| Compound | Space group | Case | Functional | Remark | Result |
|---|---|---|---|---|---|
| TaFePt2 | I4/mmm | - | MACE-MPA-0 (machine-learned potential) | - | E_f -0.56 eV per atom |
| Mg5NiO6 | C2/m, no. 12 | neutral Mg-site vacancy (V_Mg) (site 1 of 3), 36-atom cell | r2SCAN | - | average outward displacement of the defect's nearest neighbors 0.151 angstrom; maximum host-atom displacement 0.238 angstrom |
| AuZnGe | F-43m | (110) surface, 4.3 Å film | optB88-vdW | doubtful | density of electronic states g(E) within roughly 0.2 eV on either side of the Fermi level 0.425 states/eV per atom |
| Sr4CaS5 | I4/mmm, no. 139 | neutral H at an interstitial site (H_i), 30-atom cell | LDA | - | total spin moment per cell 1 Bohr magnetons; largest local spin magnetic moment μ_spin 0.415 Bohr magnetons |
| FeTaTe3 | P21/m, no. 11 | 2D sheet, 1 layer | BEEF-vdW | - | calculated band gap 0.00 eV |
| InSeS | P21/c, no. 14 | - | M05 | - | calculated maximum bandgap in the neighbourhood of the Fermi energy 3.021 eV; calculated energy gap between occupied and unoccupied states 3.021 eV |
| HfSbSe4 | C2/m, no. 12 | neutral Hf-site vacancy (V_Hf), 36-atom cell | TASK | - | density of electronic states g(E) within roughly 0.4 eV on either side of the Fermi level 0.412 states/eV per atom |
| 2Ha-tantalum diselenide | - | La replacing Ta (La_Ta), 1 in 8 | PET-OMAD-S (machine-learned potential) | doubtful: it includes the strain energy of another functional's geometry | substitution energy E_sub 0.65 eV |
| In3Al2N4As | Cm | Pb substituting for Al (next to 1 N), 1 in 6 | r2SCAN | - | lattice parameter along the a axis 6.150 angstrom; cell parameter along the b axis 3.551 angstrom; c-axis length 14.92 angstrom; ⟨dNN⟩ at the dopant site 2.222 angstrom; relative change in volume per atom 3.124 % |
| Cd2STe(100) surface | Pmn21, no. 31 | 8.7 Å film | r2SCAN+D3(BJ) | - | surface energy per unit area 0.42 J/m^2 |
| Ta2W2O11 | R-3m, no. 166 | 2D sheet, 2 layers | r2SCAN+D3(BJ) | - | ⟨dNN⟩ 1.811 angstrom; distance between the outermost atomic planes 17.52 angstrom; average spacing between neighboring layers 8.367 angstrom |
| HfTaNb | I4mm | (100) surface, 6.7 Å film | r2SCAN | - | density of electronic states g(E) within roughly 0.2 eV on either side of the Fermi level 1.233 states/eV per atom |
| SrCaAu2Zn2(11-20) surface | P-3m1, no. 164 | 9.0 Å film | HSE12s | - | calculated band gap 0.00 eV |
| Cs2NaLi3As2 | Pm, no. 6 | neutral antisite Na on the As sublattice (Na_As) (next to 4 Li and 2 Na), 32-atom cell | LAK | - | total spin moment per cell 2 Bohr magnetons; largest local spin magnetic moment μ_spin 0.033 Bohr magnetons |
| K2MnI2Cl4 | I4/mmm, no. 139 | - | HSE06 | - | volume 31.9 Å³/atom |
| HgZnSeTe | P3m1 | neutral Zn vacancy (next to 3 Se and 1 Te), 32-atom cell, from the pure elements | PBEsol | - | formation energy 2.00 eV |
| Ni2InGa2 | P-3m1 | (10-10) surface, 11.0 Å film | r2SCAN | - | density of electronic states g(E) within roughly 0.2 eV on either side of the Fermi level 0.435 states/eV per atom |
| Co4NiAg3 | Cmmm, no. 65 | - | PBEsol | - | VRH shear modulus G 64.06 GPa; isotropic Young's modulus in the Voigt–Reuss–Hill (VRH) scheme 171.2 GPa; maximum zone-centre vibrational frequency of the computational cell 260.7 1/cm; Hill-averaged Poisson ratio 0.337; longitudinal sound speed in the polycrystalline material 5.100 km s⁻¹; S-wave velocity of the polycrystalline material 2.531 km s⁻¹ |
| Hf2TiTe6 | R-3, no. 148 | - | rVV10 | - | single-crystal elastic constant C33 40.74 GPa; single-crystal elastic constant C44 14.15 GPa; Hill-averaged Poisson ratio 0.243 |
| Mg6CuGa2 | P-62m, no. 189 | neutral antisite Ga on the Mg sublattice (Ga_Mg) (12-fold site), 27-atom cell, from the pure elements | HSE06 | doubtful: it includes the strain energy of another functional's geometry | formation energy -0.14 eV |
| La2Ag4ZnGa3 | P-4m2, no. 115 | neutral antisite Zn on the Ag sublattice (Zn_Ag) (site 2 of 3), 30-atom cell, from the pure elements | LDA | doubtful: it includes the strain energy of another functional's geometry | formation energy -0.12 eV |
| tin(II) telluride | Fmmm, no. 69 | - | revTPSS | - | density of electronic states g(E) within roughly 0.4 eV on either side of the Fermi level 0.260 states/eV per atom |
| Cu2FeSiS4 | Pmn21 | Ge substituting for Si, 1 in 4 | PBEsol | - | total spin moment per cell 16 Bohr magnetons; largest local spin magnetic moment μ_spin 3.018 Bohr magnetons |
| Ti2Ge | P4/nmm | neutral Ti interstitial, 24-atom cell, Ti-rich | PET-OMat-S (machine-learned potential) | - | formation energy 3.07 eV |